Computed values

formula & system & functional & remark & vacuum work function [eV] \\
\hline
Sn$_{3}$WS$_{4}$Se$_{4}$ & free-standing 2D crystal & HSE06 & doubtful: this k-mesh is coarse for a metal & 5.4 \\
PdNb2S4Se2 & sheet & r²SCAN & - & 5.7 \\
GeIn$_{2}$Te$_{4}$ & free-standing 2D crystal & r²SCAN & - & 5.3 \\
SnSeTe & free-standing 2D crystal & GGA-PBEsol & doubtful & 5.1 \\
WTeSe$_{6}$ & free-standing 2D crystal & GGA-PBEsol & doubtful & 5.3 \\
Cd2AsBr & sheet & GGA-PBE & doubtful & 4.6 \\
WMoTe$_{4}$ & free-standing 2D crystal & HSE03 & doubtful: this k-mesh is coarse for a metal & 4.7 \\
VWS2Se2 & sheet & GGA-PBE & doubtful & 5.3 \\
ZrTiSe$_{4}$ & free-standing 2D crystal, in-plane ε$_{xx}$ = ε$_{yy}$ = +0.8% & PBE+SOC & doubtful & 5.3 \\
HfMoTe$_{4}$ & free-standing 2D crystal, in-plane ε$_{xx}$ = ε$_{yy}$ = +1.6% & GGA-PBE & doubtful: the cells may differ in a second way, such as a distortion that only some of them made, so their differences needn't come from the stated change & 5.2 \\
Mo2ReS5Se & sheet, +2% uniaxial strain along a shortest lattice vector, other dimensions held & GGA-PBE & doubtful & 4.5 \\
Nb3Cl8 & sheet & LDA & - & 4.7 \\
W2TaS5Se & sheet & LDA & doubtful & 5.7 \\
Nb$_{3}$WS$_{4}$Se$_{4}$ & free-standing 2D crystal, uniaxial strain of +3% in the sheet plane, transverse to the shortest primitive vector & r²SCAN & doubtful & 5.7 \\
TiSTe & sheet, +1% biaxial strain in its plane & RPBE & doubtful & 4.9 \\
carbon (C) & free-standing 2D crystal & r²SCAN & - & 4.3 \\